Calculated properties

crystal; system; theory; result
the product complex of the gas-phase protolysis Ru(Me-amd)2(CO)2 + HI → Ru(Me-amd)I(CO)2 + HMe-amd; "singlet; HMe-amd: N,N'-dimethylacetamidine, Me-amd: N,N'-dimethylacetamidinate"; ωB97X-D3(BJ); "Ru-N distance (bond that the reaction breaks) 2.17 Å; Ru-N Mayer bond order (bond that the reaction breaks) 0.38; H-I distance (bond that the reaction breaks) 2.51 Å; H-I Mayer bond order (bond that the reaction breaks) 0.13; Ru-I distance (bond that the reaction forms) 2.70 Å; Ru-I Mayer bond order (bond that the reaction forms) 0.82"
gas-phase ligand exchange Ru(Me-amd)2(CO)2 + SiH(CH3)3 → RuH(Me-amd)(CO)2 + Si(CH3)3(N(C(CH3)(NCH3))(CH3)); Me-amd: N,N'-dimethylacetamidinate; ωB97X-D3(BJ); "Ru-N distance (reacting bond in the first reactant) 2.09 Å; Ru-N Mayer bond order (reacting bond in the first reactant) 1.02; Hirshfeld charge on the Ru in the first reactant 0.42 e; Si-H distance (reacting bond in the second reactant) 1.49 Å; Si-H Mayer bond order (reacting bond in the second reactant) 0.94; Hirshfeld charge on the Si in the second reactant 0.36 e"